Calculated properties

With a test of r2SCAN's magnetic order (no splitting calculated), we obtain for briartite (Cu$_{2}$FeGeS$_{4}$) an average altermagnetic spin splitting (HSE06) of 0.000 eV.
With a study of an altermagnet's splitting in HSE06 (with r2SCAN's k-mesh correction), we obtain for MgMnS$_{2}$ (C2/c, no. 15) (remark: from a coarse k-mesh) an average altermagnetic spin splitting (HSE06) of 0.074 eV.
Calculations on Fe2O(AsO4) (C2/m) with a test of r2SCAN's magnetic order (no splitting calculated) yield an average altermagnetic spin splitting (HSE06) of 0.000 eV.
Calculations on BCuFNiO$_{3}$ (Pc, no. 7) with a study of an altermagnet's splitting in HSE06 (with r2SCAN+U's k-mesh correction) (remark: from a coarse k-mesh) yield an average altermagnetic spin splitting (HSE06) of 0.016 eV.
With a test of r2SCAN+rVV10's magnetic order (no splitting calculated), we obtain for BaRu2O6 (F222) an average altermagnetic spin splitting (HSE06) of 0.000 eV.
Calculations on CaMnF4 (I4/mcm) with a study of an altermagnet's splitting in HSE06 (with r2SCAN+U's k-mesh correction) yield an average altermagnetic spin splitting (HSE06) of 0.034 eV.
Calculations on AgCoCsF$_{5}$ (C2/c, no. 15) with a study of an altermagnet's splitting in HSE06 (with r2SCAN's k-mesh correction) (remark: from a coarse k-mesh) yield an average altermagnetic spin splitting (HSE06) of 0.032 eV.
Calculations on BaFeON (I212121) with a study of an altermagnet's splitting in HSE06 (with r2SCAN+rVV10's k-mesh correction) (remark: from a coarse k-mesh) yield an average altermagnetic spin splitting (HSE06) of 0.081 eV.